DFT-PBEsol gives AgPS3 [C2/m, #12] (remark: doubtful) a direction-averaged hole mass m_h (harmonic mean) of 1.111 m_e.
DFT-PBEsol gives the ordered YGa0.5In0.5N2 (11-20) surface [R-3m, #166] (film 5.0 angstroms in thickness) an electron affinity (EA) of 3.50 eV.
DFT-PBEsol gives HfSnSiO6 [P2, #3] (remark: doubtful) a direction-averaged hole mass m_h (harmonic mean) of 2.916 m_e.
DFT-PBEsol gives a Sn_Bi center (7-fold site) in Bi2MnSe4 [P-1, #2] (site fraction 1/8) (remark: not the ground state) a net μ_spin per cell of 19 Bohr magnetons and a largest on-site spin moment of 4.094 Bohr magnetons.
DFT-HSE06 gives the (11-20) surface of GaAlNP [P3m1] (5.2 Å film) a theoretical band gap of 2.13 eV.
DFT-PBE predicts that a (10-11)-oriented film of Ga2La (thickness of about 9 Å, with substitution of the outermost Ga by Li) has a mean distance to the closest neighbouring atom of 2.794 Å, a thickness between the outermost atoms of 7.715 Å and a shortest interatomic distance between a substituted site and the remainder of the film of 2.636 Å.
DFT-PBE predicts that a (110)-oriented film of PbCdPt (thickness of about 9 Å, with substitution of the outermost Cd by Ag) has a WF of 4.38 eV.
DFT-HSE06 predicts that the (110) surface of disilicon dinitride oxide (Si2N2O) [Cmc21, #36] (film 9.4 angstroms in thickness) has a theoretical lowest direct bandgap of 5.359 eV.
DFT-PBEsol predicts that Li substituting for Mg in MgCdTe2 [P-4m2] (1 in 8) has a unit-cell edge length a of 4.566 Å, a c lattice constant of 6.431 Å, a mean dopant–neighbour distance over the 4 closest atoms of 2.707 Å and a volumetric strain based on volume per atom of -0.889 %.
optB86b-vdW gives MnNa3CAsO7 [P21/m, #11] a magnetic moment of 0.38 μB per atom.
DFT-PBEsol predicts that the BiNi2Y2Sb (11-20) surface [R3m, #160] (film 8.9 angstroms in thickness) has a mean distance to the closest neighbouring atom of 2.622 Å, a slab thickness d between the centres of the outermost atoms of 7.113 Å and a minimum distance between any two atoms of 2.529 Å.
MACE-MPA-0 (machine-learned potential) gives a neutral V_Si center (next to 2 Hf, 2 Si and 4 Ti) in ordered Hf0.5Ti0.5Si2 [P-1, #2] (36-atom host supercell, chemical potentials taken from the elemental phases) an energy of formation of 0.95 eV.